Computed values

| Crystal | Symmetry | Case | Method | Incompressibility [GPa] |
|---|---|---|---|---|
| TaNbC2 | Pm | - | PET-OMAD-S (machine-learned potential) | 266 |
| CuPt-ordered Ga2PAs | R3m | on the lattice of Al2PAs | GGA-PBEsol | 72 |